DFT results

monoclinic ZnGaInO$_4$ (P2/m), substitutional Ag on the Ga site (AgGa), cations ordered, energetically most favourable configuration at each charge by DD-r2SCAN (remark: the supercell may bias an open shell's anisotropy; not checked against measurements) → lowest principal value of the elastic dipole (positive if it expands the crystal) (charge +1, Fermi level at the valence band top) 7.5 eV, middle principal value of the elastic dipole (positive if it expands the crystal) (charge +1, Fermi level at the valence band top) 11.9 eV, highest principal value of the elastic dipole (positive if it expands the crystal) (charge +1, Fermi level at the valence band top) 13.1 eV